Simulation summary

With HSE06 hybrid DFT, we obtain for HfTiMo2N4 in C2/m a near-Fermi-level density of states (DOS, window half-width ≈ 0.2 eV) of 0.306 states/eV per atom.

Calculations on a TiV2C2(010) slab in #71 (6.0 Å thin film) with DFT-LDA yield a workfunction of 4.38 eV.

Calculations on Cs2RuF2I4 in #139 with SevenNet-0 (machine-learned potential) (remark: doubtful: it relaxed to a cell whose proportions differ from the given one's by over 8%) yield a cell volume per atom of 38.6 Å^3/atom.

Calculations on Hf4Ir3Cu in #139 with DFT-LDA yield a formation enthalpy of -0.77 eV atom⁻¹.

With WC, we obtain for an Y3Sc2(11-20) slab in #166 (3.4 Å thin film) a workfunction of 2.21 eV.

With DFT (PBEsol), we obtain for neutral gold on the indium site in InAu2Sb in #187 (32-site supercell) a near-Fermi-level density of states (DOS, window half-width ≈ 0.4 eV) of 0.312 states/eV per atom.

With HSE06 hybrid DFT, we obtain for sulfur on the selenium site (6-fold site) in YSc6Se8 in #139 (substituted fraction x = 1/16) a near-Fermi-level density of states (DOS, window half-width ≈ 0.4 eV) of 0.315 states/eV per atom.

With DFT (PBEsol), we obtain for the (110) surface of NpCl4 in I41/amd (8.7 Å film) an E_surf of 0.15 J m-2.

With HSE06 hybrid DFT, we obtain for Nb8Ni3Pt in #12 a near-Fermi-level density of states (DOS, window half-width ≈ 0.4 eV) of 0.626 states/eV per atom and an E_mix (ref. Nb2Pt and Nb2Ni, both Fmmm) of -3.465 meV/atom.

With DFT (PBEsol), we obtain for a neutral native niobium interstitial in Nb10Sn7 in #162 (34-atom cell, Sn-rich growth conditions) a ΔEf of 0.48 eV.

Calculations on La8Sb2Se5S in #8 (dopants far apart) with HSE12s yield a near-Fermi-level density of states (DOS, window half-width ≈ 0.4 eV) of 0.459 states/eV per atom.

With HSE06 hybrid DFT, we obtain for silver on the aluminum site in Pt2CuAl in #123 (substituted fraction x = 1/8) a near-Fermi-level density of states (DOS, window half-width ≈ 0.4 eV) of 0.190 states/eV per atom.

Calculations on a neutral native cesium interstitial in cubic perovskite CsCdCl3 (40-atom host supercell, chemical potentials taken from the elemental phases) with r2SCAN+rVV10 yield a ΔEf of 0.54 eV.

Calculations on a TlF3(010) slab in #62 (7.1 Å thin film) with r2SCAN meta-GGA yield a valence band maximum below the vacuum level of 10.06 eV.

Calculations on a neutral nitrogen-site vacancy (next to 3 Si) in GeSi5N8 in #82 (28-site supercell) with r2SCAN+rVV10 yield a net spin magnetization integrated over the cell of 1 μB and a maximum spin magnetic moment on a single atom of 0.217 μB.

Calculations on a (001) slab of FeF2 (around 10 Å in thickness) with DFT-LDA (remark: not the ground state) yield an EA of 5.10 eV.